MoTa4Ti (C2/m, No. 12) (-1.5% axial strain in the [100] direction) was studied in r²SCAN, where its distance from molybdenum to the furthest atom in its first coordination sphere equals 2.826 Å and its mean ε_trans equals 0.559 %.

Within GGA-PBEsol, TiSi4C5 (I-4, No. 82) (remark: doubtful) is found to have a hole effective mass m_h* harmonically averaged over directions of 1.197 m_0.

SnGe6Si (P3m1, No. 156) (at a pressure of 1.5 GPa) was studied in r²SCAN, where its lowest optical phonon frequency at Γ (imaginary shown as negative) equals 44.86 cm^-1.

Within r2SCAN+SOC, SnTe (tin telluride) (Pnma, No. 62) (at a pressure of 4 GPa) is found to have a density of states within about 0.2 eV of the Fermi energy of 0.056 states/eV per atom.